Simulation summary

Within GGA-PBE, the CoCu(11-20) surface in P-6m2 (8.6 Å slab) (remark: doubtful) is found to have a spin polarisation near the Fermi level of -63.52 %.
A slab cut parallel to the (110) plane of PdSn4 (ca. 8 Å thick, outermost tin exchanged for lead) was studied in GGA-PBEsol, where its work function equals 3.97 eV.